LaMgBi2 (I4/mmm) by GGA-PBEsol (remark: doubtful) → electronic density of states near the Fermi level (within about 0.2 eV) 0.531 states/eV per atom
HfAg3 (P4/nmm), in the unit cell of TiAg3 by r²SCAN → electronic density of states near the Fermi level (within about 0.2 eV) 0.367 states/eV per atom
TaC (Cmcm), on the lattice of TaB by r²SCAN → electronic density of states near the Fermi level (within about 0.2 eV) 0.478 states/eV per atom, average Fermi velocity 6.529 10⁵ m/s
NbW2Mo4 (C2/m), pressurized to 8 GPa by r2SCAN+rVV10 → electronic density of states near the Fermi level (within about 0.2 eV) 0.444 states/eV per atom
Ca2MgRhO6 (R-3), -1.2% biaxial strain in the (0001) plane by GGA-PBEsol (remark: not the ground state) → electronic density of states near the Fermi level (within about 0.2 eV) 0.538 states/eV per atom, spin polarization near EF 6.44 %, highest spin magnetic moment among all atomic sites 0.990 μ_B
CoPtNi2Al4 (P4mm) by MS0 → electronic density of states near the Fermi level (within about 0.2 eV) 0.402 states/eV per atom, spin polarization near EF -3.02 %, highest spin magnetic moment among all atomic sites 0.938 μ_B
Ag4In3 (I4/mmm) by SOGGA (remark: doubtful) → electronic density of states near the Fermi level (within about 0.2 eV) 0.265 states/eV per atom
CrSi (P21/c) by MGGAC → electronic density of states near the Fermi level (within about 0.2 eV) 0.585 states/eV per atom